| Crystal | Case | Method | Remark | Result |
|---|---|---|---|---|
| elemental silicon | sulfur–platinum defect pair (SSi–PtSi), μ_tot(q = -1) = 1 μB, μ_tot(q = -2) = 0 μB, q = -1 in a metastable atomic configuration | DFT-HSE06 | it has rearranged away from the named sites; one charge is never the lowest (negative U) | configuration coordinate displacement ΔQ for the -1/-2 transition 2.75 amu^½ Å; maximum atomic displacement between charge states -1 and -2 0.15 Å |
| interstitial O near the interface of amorphous SiO2 on amorphous InGaZnO4 (model 2) | on the amorphous SiO2 side of interface 2 at 1.1 Å, 1 In + 1 O neighbours in the +1 state and 3 In in the -2 state, Fermi level at the valence-band maximum of amorphous InGaZnO4, isolated O2 molecules as reservoir | HISS | one site in one model; includes a wider rearrangement of the stack; the defect moves or rebonds away from this site; not checked against measurements | formation energy for a defect charge of -2 5.70 eV |